Computed values

## orthorhombic zirconium diselenide (Pmmn)
r2SCAN+rVV10 results
calculated band gap: 1.16 eV
measured: ZrSe2 (1T, P-3m1): band gap = 1.1 eV

## GaB (Fmmm)
r2SCAN results
calculated band gap: 0.00 eV